DFT results

L12 HfPt3 (Pm-3m) was studied in r²SCAN (remark: metallic, and in good metals electrons carry most of the heat), where its Wiedemann–Franz electronic thermal conductivity at 300 K equals 99 W m-1 K-1, its bulk/shear modulus ratio equals 2.11, its longitudinal wave speed cL equals 4.57 km s⁻¹, its transverse sound velocity equals 2.46 km s⁻¹, its mean sound velocity vm equals 2.75 km s⁻¹, its T_Debye equals 324 K and its theoretical minimum κL equals 0.83 W m-1 K-1.